Simulation summary

According to HSE, Al2GeO4F2 [Pnma] has a magnetization M of 0.0 μB per atom. At the r²SCAN level, Na₂HgSnSe₄ [I4̄] shows a magnetization M of 0.0 μB per atom. According to r²SCAN, ZrTi2Sb [Cmcm] has a magnetization M of 0.0 μB per atom. At the r²SCAN level, YHf2Ru3 [P-3m1] shows a magnetization M of 0.0 μB per atom. At the r²SCAN level, Y3Pt2Ga9 [Immm] shows a magnetization M of 0.0 μB per atom. At the r²SCAN level, RbCu₅S₃ [Pmma] shows a magnetization M of 0.0 μB per atom. At the r2SCAN+U level, FeP₃O₉ (iron(III) metaphosphate) [Cc] shows a magnetization M of 0.0 μB per atom. According to r²SCAN, Sr₂BeSi₂O₇ [P4̄2₁m] has a magnetization M of 0.0 μB per atom. According to r²SCAN, rhombohedral Y₂Co₁₇ has a magnetization M of 1.5 μB per atom. When it is measured, the saturation moment per atom is 1.42 μB (Th2Zn17 type). At the r²SCAN level, Y₄SbSe₃ [R3̄m] shows a magnetization M of 0.0 μB per atom. At the r²SCAN level, Si₃As₄ [P4̄3m] shows a magnetization M of 0.0 μB per atom. According to r2SCAN+D4, Cd₃I₂ [Fddd] has a magnetization M of 0.0 μB per atom. At the r²SCAN level, TiVMoSe₄ [Cm] shows a magnetization M of 0.0 μB per atom. According to r²SCAN, NaOCN (sodium cyanate) [R3m] has a magnetization M of 0.0 μB per atom. According to r²SCAN, Ti₃V₃Si₂B [P6̄2m] (remark: the magnetic order is undecided) has a magnetization M of 0.0 μB per atom. According to r²SCAN, CaZn₂BeO₄ [I4̄2m] has a magnetization M of 0.0 μB per atom.